Simulation summary

| compound | symmetry | system | method | result |
|---|---|---|---|---|
| Ba6Zn2HgIn3 | Immm | - | optB88-vdW | calculated band gap 0.00 eV |
| Ca2MnTaO6 | #11 | neutral Ta monovacancy, 40-atom simulation cell, with respect to the elemental phases | PBEsol | formation energy 7.95 eV |
| BaMgAsF(100) | #129 | film thickness 6.5 Å | r²SCAN+SOC | calculated smallest direct gap 1.407 eV |
| ordered Zr0.5Ti0.5Te2 | #10 | neutral Te-on-Ti antisite defect, 24-atom simulation cell, with respect to the elemental phases | rVV10 | formation energy 2.82 eV |
| ordered Sn0.125Ge0.625Si0.25 | #6 | - | r2SCAN | lattice constant a 6.662 Å; lattice constant b 4.027 Å; lattice constant c 6.997 Å |
| L12 PtNi3 | Pm-3m | - | r²SCAN+rVV10 | density of states within about 0.4 eV of the Fermi level 1.132 states/eV per atom; spin polarisation near the Fermi level -71.63 %; largest spin moment on one atom 0.874 μB |
| Ta4W3Mo4(110) | #12 | film thickness 8.9 Å | PBEsol | work function 4.56 eV |
| MoCoGe | Pnma | (001) surface, 13.9 Å film | PBEsol | work function 4.46 eV |